{"formula": "amorphous InGaZnO4 surface at a coverage of 6.9 OH per nm²", "case": "I atom (bonded to Zn of the surface; accepting an H bond from O) of reacted SiH2I2 (split into SiH2 (on O), I (on Zn) and I (on In)), adsorption density 0.86 nm⁻²", "xc": "HSE06 ΔSCF on r²SCAN+rVV10 geometries", "remark": "not checked against measurements; one small patch, and a learned potential made the glass; the surface is metastable, as it has a lower form; other products may be lower", "I 3d5/2 binding energy minus that of I bonded to Si in gaseous SiH2I2 [eV]": -2.76}
{"formula": "Ru(0001), with a quarter layer of O in hcp hollows (2×2)", "case": "I atom (in ITi; bonded to Ti) of reacted TiI4 (split into ITi (on O and Ru) and 3 × I (on Ru)), coverage 0.99 per nm²", "xc": "PBEsol ΔSCF on r²SCAN+rVV10 geometries", "remark": "not checked against measurements; other products may be lower", "core-level I 3d5/2 binding-energy shift (relative to I bonded to Ti in gaseous titanium tetraiodide, after adding the adsorbate-free surface's work function) [eV]": -1.79}